At the PBE+D3(BJ) level, W₃MoS₈ in P6̄m2 (+0.5% uniaxial deformation along [11̄00]) shows an average strain perpendicular to the loading direction of -0.084 %.
At the DFT-PBEsol level, InGaN₂ in P4̄m2 (+3% uniaxial deformation along [110]) shows an average strain perpendicular to the loading direction of -1.092 %.
At the DFT-PBEsol level, Sr4As2O in I4/mmm (-1.5% uniaxial strain along [110]) shows an average strain perpendicular to the loading direction of 0.375 %.
According to DFT-PBE, wurtzite indium arsenide in P6₃mc (+2% uniaxial deformation along [11̄00]) has an average strain perpendicular to the loading direction of -0.526 %.
At the DFT-PBE level, Fe₃TlTe₃ in P6₃/m (+0.8% uniaxial deformation along [0001]) shows an average strain perpendicular to the loading direction of -0.205 %.
At the rev-vdW-DF2 level, Hg3In2S6 in P3m1 (+3% uniaxial strain along [11-20]) shows an average strain perpendicular to the loading direction of -1.310 %.
At the DFT-r2SCAN level, NaNbN₂ in R3̄m (-1% uniaxial deformation along [11̄00]) shows an average strain perpendicular to the loading direction of 0.176 %.
According to DFT-PBE, aluminum oxide in R3m (+0.75% uniaxial deformation along [112̄0]) has an average strain perpendicular to the loading direction of -0.249 %.
At the DFT-PBEsol level, LaInO3 in R-3c (-1% uniaxial strain along [0001]) shows an average strain perpendicular to the loading direction of 0.226 %.
According to DFT-PBEsol, KLaSn₂O₆ in P4/mmm (-1% uniaxial deformation along [001]) has an average strain perpendicular to the loading direction of 0.248 %.
According to rev-vdW-DF2, BN in P-6m2 (+3% uniaxial strain along [11-20]) has an average strain perpendicular to the loading direction of -0.336 %.
According to DFT-PBEsol, K₆ZnS₄ in P6₃mc (+0.75% uniaxial deformation along [112̄0]) has an average strain perpendicular to the loading direction of -0.230 %.
According to DFT-PBE, Ca₂TiSiO₆ in P4/mmm (-2.25% uniaxial deformation along [001]) has an average strain perpendicular to the loading direction of 0.570 %.
At the DFT-PBEsol level, Ta₄OsFe₂Ir in R3̄m (-3.6% uniaxial deformation along [0001]) shows an average strain perpendicular to the loading direction of 1.297 %.
According to DFT-r2SCAN, ZrW₂MoN₄ in P3m1 (+3% uniaxial deformation along [112̄0]) has an average strain perpendicular to the loading direction of -0.739 %.
At the r2SCAN+D3(BJ) level, HfTiSe₄ in P3̄m1 (+1% uniaxial deformation along [112̄0]) shows an average strain perpendicular to the loading direction of -0.205 %.
At the rev-vdW-DF2 level, Sc₂Ge₂Te₅ in P3̄m1 (+1% uniaxial deformation along [11̄00]) shows an average strain perpendicular to the loading direction of -0.244 %.
According to DFT-PBE, InGaP₂ in P3m1 (-2% uniaxial deformation along [11̄00]) has an average strain perpendicular to the loading direction of 0.494 %.
At the DFT-r2SCAN level, In₂Ga₂P₃As in R3m (-1.5% uniaxial deformation along [0001]) shows an average strain perpendicular to the loading direction of 0.336 %.
At the DFT-PBEsol level, TaNbCo₆ in P6̄m2 (+1.2% uniaxial deformation along [11̄00]) shows an average strain perpendicular to the loading direction of -0.317 %.
According to DFT-PBEsol, TiTa₂NbCo₈ in R3m (+0.8% uniaxial deformation along [0001]) has an average strain perpendicular to the loading direction of -0.192 %.
At the DFT-PBEsol level, Zr₃CN₂ in P3̄m1 (+2.25% uniaxial deformation along [11̄00]) shows an average strain perpendicular to the loading direction of -0.524 %.
According to DFT-PBE, Cr₂CN in P6̄m2 (-1.5% uniaxial deformation along [0001]) has an average strain perpendicular to the loading direction of 0.381 %.
At the DFT-r2SCAN level, LaCu₃Pt₂ in P6/mmm (-0.8% uniaxial deformation along [11̄00]) shows an average strain perpendicular to the loading direction of 0.265 %.